{"formula": "ordered PbSe0.6Te0.4", "sg": "No. 12", "case": "-1.6% biaxial strain in the (0001) plane", "xc": "r2SCAN0", "calculated band gap [eV]": 1.40}
{"formula": "PtNi", "sg": "No. 156", "case": "spins ferromagnetic", "xc": "GGA-PBE", "calculated band gap [eV]": 0.00, "experimental value": "Pt0.5Ni0.5 (alloy, disordered fcc, Fm-3m): band gap 0 eV (a metal, no gap)"}